Calculated properties

CSi7 (I-42m, No. 121) was studied in GFN1-xTB (tight binding), where its calculated band gap equals 0.57 eV.
Within MGGAC, BiCuO4 (Cmmm, No. 65) (+1% biaxial strain in the (001) plane) is found to have a density of states within about 0.2 eV of the Fermi level of 0.393 states/eV per atom.
Within PBEsol+DMFT, Nb2CN (Pmma, No. 51) is found to have a calculated band gap of 0.00 eV.
Within DFT (PBEsol), SiC (Imm2, No. 44) (at 4 GPa) is found to have a lowest optical phonon at the zone centre (negative if imaginary) of 301.2 cm⁻¹.